{"compound": "zincblende cadmium monoxide", "system": "(110) facet, 9.1 Å film", "method": "r2SCAN+D4", "IP [eV]": 5.87}
{"compound": "Cd1 Pb4 S1 Te4", "space_group": "R3m", "system": "(11-20) facet, 4.4 Å film", "method": "HSE06", "IP [eV]": 5.28}
{"compound": "monoclinic zirconium(IV) oxide", "system": "(001) facet, 10.6 Å film", "method": "PBEsol", "IP [eV]": 7.17}
{"compound": "α-quartz SiO2", "space_group": "P3221", "system": "(0001) surface, 9.1 Å film", "method": "r2SCAN", "IP [eV]": 8.70, "lab value": "SiO2 (amorphous): ionisation energy 9.4 eV"}
{"compound": "P1 Sb1 Se6 Sr2", "system": "free-standing 2D crystal", "method": "PBEsol", "remark": "doubtful", "IP [eV]": 6.13}
{"compound": "ZnSiN2", "space_group": "R3m", "system": "(11-20) surface, 7.6 Å film", "method": "PBEsol", "IP [eV]": 5.57}
{"compound": "zinc-blende CdSe", "space_group": "F-43m", "system": "(110) surface, 4.3 Å film", "method": "LDA", "IP [eV]": 5.98, "lab value": "CdSe (phase not stated): ionisation energy 6.62 eV (single crystal, (110) face, 1x1 surface)"}
{"compound": "SnGeBi4Te8", "space_group": "C2/m", "system": "sheet, 2 layers", "method": "rev-vdW-DF2", "IP [eV]": 5.08}
{"compound": "magnesium aluminium hydride (MgAl2H8)", "system": "Cd substituting for Al in a sheet, 1 in 8", "method": "HSE06", "remark": "doubtful", "IP [eV]": 8.00}
{"compound": "Sn2S3Se", "space_group": "Cm", "system": "sheet, 2 layers", "method": "PBE+D3", "remark": "doubtful", "IP [eV]": 6.12}
{"compound": "diamond cubic elemental silicon", "system": "(001) facet, 9.5 Å film, hydrogen-capped", "method": "PBEsol", "IP [eV]": 5.05}
{"compound": "silver monochloride (AgCl)", "system": "film, in (110) orientation,, about 10 Å thick", "method": "HSE06", "IP [eV]": 6.41}
{"compound": "NaNCO", "space_group": "R3m", "system": "(11-20) surface, 6.9 Å film", "method": "LDA", "IP [eV]": 6.46}
{"compound": "tetradymite-type Sb2SeTe2", "system": "free-standing 2D crystal, 2 layers", "method": "HSE06", "IP [eV]": 4.89}
{"compound": "ordered Hg0.5Zn0.5S0.5Se0.5", "space_group": "R3m", "system": "(11-20) facet, 4.1 Å film", "method": "HSE06@PBE", "IP [eV]": 6.35}
{"compound": "S4 Sn1 Zr1", "space_group": "Imma", "system": "(110) facet, 5.1 Å film", "method": "HSE06@PBE", "IP [eV]": 6.62}
{"compound": "LiC", "space_group": "Immm", "system": "(010) surface, 12.1 Å film", "method": "HSE06@PBE", "IP [eV]": 7.18}
{"compound": "germanium-I", "system": "(111) facet, 6.7 Å film, hydrogen-capped", "method": "PBEsol", "IP [eV]": 4.65}
{"compound": "ordered Mg0.75Zn0.25O", "space_group": "R-3m", "system": "(11-20) facet, 7.6 Å film", "method": "r2SCAN+D4", "IP [eV]": 4.83}
{"compound": "Cd3 S1 Se1 Te1", "space_group": "P3m1", "system": "(11-20) facet, 8.7 Å film", "method": "HSE06", "IP [eV]": 6.09}
{"compound": "As2 Ga2 In1 Sb1", "space_group": "P3m1", "system": "(11-20) facet, 4.3 Å film", "method": "HSE06", "IP [eV]": 5.50}
{"compound": "Zn2SSe", "space_group": "R3m", "system": "(11-20) surface, 5.9 Å film", "method": "PBE", "IP [eV]": 5.86}
{"compound": "wurtzite MgTe", "space_group": "P63mc", "system": "(11-20) surface, 4.6 Å film", "method": "r2SCAN", "IP [eV]": 6.26}
{"compound": "SnGeSeTe", "space_group": "Pmc21", "system": "sheet, 3 layers", "method": "HSE06@PBE", "remark": "doubtful", "IP [eV]": 4.51}
{"compound": "GeSe", "system": "neutral Se vacancy in a sheet, 36-atom cell", "method": "HSE06", "remark": "doubtful", "IP [eV]": 4.77}
{"compound": "Bi1 Sb1 Se4 Sn1", "space_group": "R3m", "system": "free-standing 2D crystal, 2 layers", "method": "r2SCAN+rVV10", "remark": "doubtful", "IP [eV]": 5.48}
{"compound": "BaAg2TiSe4", "space_group": "I222", "system": "(010) surface, 3.7 Å film", "method": "PBE", "IP [eV]": 5.62}
{"compound": "Al1 Ga4 In1 N6", "space_group": "Cm", "system": "(010) facet, 4.9 Å film", "method": "r2SCAN+D3(BJ)-ATM", "IP [eV]": 5.90}
{"compound": "rutile-type magnesium dihydride", "system": "(001) facet, 15.0 Å film", "method": "r2SCAN", "IP [eV]": 5.71}
{"compound": "ordered K2Se0.5Te0.5", "space_group": "R-3m", "system": "(11-20) facet, 8.3 Å film", "method": "PBE", "IP [eV]": 3.75}
{"compound": "wurtzite aluminium nitride", "space_group": "P6_3mc", "system": "(10-10) facet, 5.4 Å film", "method": "PBE", "IP [eV]": 5.67, "lab value": "AlN (P63mc): ionisation energy 9.5 eV (air-exposed epitaxial film, unchanged after sputter and anneal, synchrotron ARUPS)"}
{"compound": "rocksalt zinc monoxide", "space_group": "Fm-3m", "system": "(001) facet, 6.4 Å film", "method": "rSCAN", "IP [eV]": 5.30, "lab value": "ZnO (P63mc): ionisation energy 7.82 eV (photothreshold)"}